Calculated properties

## h-boron nitride (P6₃/mmc, #194), (Al_B–V_N) defect complex, at the measured lattice, charge +1, atom: B with 2 N at 1.40 to 1.43 Å, 1.5 Å from the defect
HSE06 ΔSCF on r²SCAN geometries results
remark: such values missed their lab check, which had only other elements
B 1s BE shift vs. pristine crystal: 1.38 eV